First-principles data

Mo₃B₂ (space group P4/mbm), molybdenum-site palladium (6-fold site), sublattice concentration 1/18 by optB88-vdW (remark: doubtful: it includes the strain energy of another functional's geometry) => energy of substitution 1.74 eV
Ag2TlAlS4 (space group I-4), Ge substituting for Al, 1 in 4 by PET-OMat-S+D3(BJ) (machine-learned potential) => energy of substitution 2.04 eV
TaNb2Ru5 (space group Pbam), W substituting for Ta, 1 in 4 by MACE-MPA-0 (machine-learned potential) => energy of substitution 1.03 eV
Zn₅HgSe₃Te₃ (space group P3m1), selenium-site sulfur (site 2 of 3), sublattice concentration 1/12 by r²SCAN+rVV10+SOC (remark: doubtful: it includes the strain energy of another functional's geometry) => energy of substitution -0.17 eV
cubic barium difluoride (space group Fm3̄m), barium-site calcium, sublattice concentration 1/8 by PET-OMat-S (machine-learned potential) => energy of substitution 0.40 eV
VCdNaO₄ (space group Cmcm), oxygen-site chlorine (2-fold site), sublattice concentration 1/16 by r²SCAN+rVV10 (remark: doubtful: it includes the strain energy of another functional's geometry) => energy of substitution 2.39 eV
GaInSb₂ (space group Pm), antimony-site sulfur (site 5 of 6), sublattice concentration 1/12 by LDA (remark: doubtful: it includes the strain energy of another functional's geometry) => energy of substitution -0.63 eV
AgCd2GaS2Se2 (space group Cm), Cl substituting for Se (next to 3 Cd and 1 Ga), 1 in 8 by PET-OMat-S+D3(BJ) (machine-learned potential) => energy of substitution -0.43 eV